| compound | symmetry | method | remark | formation energy [eV atom⁻¹] |
|---|---|---|---|---|
| TiSn<sub>2</sub>S<sub>4</sub>Se<sub>2</sub> | No. 8 | PBE+D3(BJ) | - | -0.71 |
| Y<sub>2</sub>Sc<sub>2</sub>HfZrO<sub>10</sub> | No. 8 | SevenNet-0 (machine-learned potential) | - | -3.54 |
| Sn<sub>2</sub>GeSiO<sub>8</sub> | No. 10 | rVV10 | doubtful: it includes the strain energy of another functional's geometry | -1.95 |
| AgPS<sub>3</sub> | No. 12 | MS2 | doubtful: it includes the strain energy of another functional's geometry | -0.16 |